Computed values

r2SCAN+rVV10 run on VSrCsSe4 [No. 11] finished: electron effective mass along [010] = 1.1 m0, electron effective mass along a = 2.7 m0, electron effective mass perpendicular to the ab plane = 7.9 m0
r2SCAN run on ZnPd6Si [No. 139] finished: 4d-projected local density of states at the Fermi level per eV per palladium atom = 0.41, 3d-projected local density of states at the Fermi level per eV per zinc atom = 0.010, 3p-projected local density of states at the Fermi level per eV per silicon atom = 0.47
r2SCAN run on Zn8Fe4Y [No. 139] finished: d_NN(Fe–Fe) = 2.50 Å, d_NN(Fe–Zn) = 2.52 Å, d_NN(Y–Zn) = 2.99 Å
r2SCAN run on scandium fluoride (ScF3) [No. 167] finished: splitting of the top two valence bands = 0.00 eV
r2SCAN run on RhMgAsO6 [No. 163] finished: energy separation to the next valence band of the same spin = 0.35 eV
r2SCAN run on LaOs2Al2B [P4/mmm] finished: imaginary part of the interband dielectric function at 3 eV = 8.2, imaginary part of the interband dielectric function at 5 eV = 12
r2SCAN+U+rVV10 run on CoCuTlCl4 [No. 82] finished: V/N = 27 Å^3/atom
r2SCAN+rVV10 run on AgYCaTe3 [No. 12] finished: energy above the convex hull = 44 meV/atom, cohesive energy E_c = 4.19 eV per atom, crystal density = 5.73 g/cm3, DFT+SOC formation energy = -1.311 eV per atom
r2SCAN+rVV10 run on ThGa3Br7 [No. 8] finished: V/N = 34 Å^3/atom
r2SCAN+U run on PaCrGe2O8 [No. 119] finished: ⟨V_Bader⟩(Cr) = 8.4 Å³, ⟨V_Bader⟩(Pa) = 14.2 Å³, ⟨V_Bader⟩(Ge) = 8.0 Å³, ⟨V_Bader⟩(O) = 13.4 Å³
r2SCAN run on Au2IrY8 [No. 12] finished: net spin moment = 0.0 Bohr magnetons per atom
r2SCAN + SOC run on C18H16CdN14O2 [No. 2] finished: spin splitting ΔE_VB = 0.00 meV, spin-splitting coefficient α_VB = 0.00 eV Å, conduction band spin-splitting energy = 0.00 meV, spin-splitting parameter α of the conduction band = 0.00 eV Å
r2SCAN run on PdGdSb2 [No. 129] finished: occupation n_5s per Sb atom = 1.6, band center ε_5s − E_F of occupied Sb states = -9.57 eV, occupation n_5p per Sb atom = 3.4, band center ε_5p − E_F of occupied Sb states = -3.11 eV
r2SCAN+rVV10 run on CrIn2Te4 [No. 164] finished: density of electronic states at ε_F = 0.30 per eV per atom
r2SCAN run on KMnOsO6 [P312] finished: n-type DOS effective mass = 9.0 m0, conduction-band effective DOS at 300 K = 6.8e+20 per cm³, energy of the next same-spin conduction band above the lowest conduction band = 0.01 eV, effective hole mass for density of states calculations = 20 m0, effective DOS N_v (T = 300 K) = 2.2e+21 per cm³, energy separation to the next valence band of the same spin = 0.03 eV
r2SCAN run on NiCu2 [Cmcm] finished: imaginary part of the interband dielectric function at 0.5 eV = 63, imaginary part of the interband dielectric function at 0.75 eV = 49, imaginary part of the interband dielectric function at 1 eV = 43, imaginary part of the interband dielectric function at 1.25 eV = 36, imaginary part of the interband dielectric function at 1.5 eV = 27, imaginary part of the interband dielectric function at 2 eV = 20
r2SCAN run on IrRhFeMg [No. 216] finished: d_NN(Fe–Ir) = 2.62 Å, d_NN(Fe–Rh) = 2.62 Å, d_NN(Mg–Rh) = 2.62 Å
r2SCAN run on Y6Ca2RaO12 [No. 174] finished: n-type DOS effective mass = 0.96 m0, conduction-band effective DOS at 300 K = 2.4e+19 per cm³, spacing of the two lowest CBs = 0.95 eV, valence-band hole effective mass = 6.4 m0, effective hole mass for density of states calculations = 10 m0, effective DOS N_v (T = 300 K) = 8e+20 per cm³
r2SCAN+rVV10 shifted to the HSE06 gap run on HgRb2GeBr6 [No. 148] finished: calculated absorption onset relative to the band gap = 0.94 eV, direct absorption onset at α = 10 μm⁻¹ = 1.93 eV, direct-transition absorption coefficient α(589 nm) = 50 per μm, ideal solar conversion efficiency of a 0.5 micron thick PV cell without phonon-assisted absorption = 10.0 %
r2SCAN run on Hf4C2AsTe [P-6m2] finished: reflectivity (450 nm) = 33 %, reflectivity (550 nm) = 46 %, reflectivity (633 nm) = 51 %, reflectivity (650 nm) = 51 %
r2SCAN run on In4IrCa [No. 63], 193Ir Mössbauer effect finished: Ir Mössbauer isomer shift with respect to iridium metal = -0.04 mm/s
r2SCAN run on Pt6CoFe2 [No. 69] finished: d_NN(Fe–Pt) = 2.59 Å, d_NN(Co–Pt) = 2.63 Å
r2SCAN+rVV10 run on UPaK2Se4 [No. 10] finished: intraband plasma frequency = 1.06 eV, v_F,rms = 1.92 ×10⁵ m/s, ρ·λ = 90.3 ×10⁻¹⁶ Ω m², ω_p,min = 0.13 eV, maximum plasma frequency = 1.36 eV, ρ × λ (best axis) = 55.1 ×10⁻¹⁶ Ω m²
r2SCAN+rVV10 run on Pb2BiAuTe2S3 [Pmmn] finished: fraction of daylight transmitted by a 10-nm-thick film = 31 %, spectral extent of optical hyperbolicity = 0.22 eV, average interband dielectric loss factor ε″ over the 800–2500 nm band = 8.7